Calculated properties

Crystal, Theory, lg(k_fwd/s⁻¹) at 200 °C, lg(k_fwd/s⁻¹) at 300 °C, lg(k_fwd/s⁻¹) at 400 °C, "log10 of the reverse rate constant in s⁻¹ at 300 °C, per site at unit coverages"
"loss of one H atom from adsorbed CH3CH2CH2 to the Ru(0001) surface, leaving CH3CHCH2* and H*", harmonic transition-state theory on RPBE//rev-vdW-DF2, 11.5, 11.8, 11.9, 7.7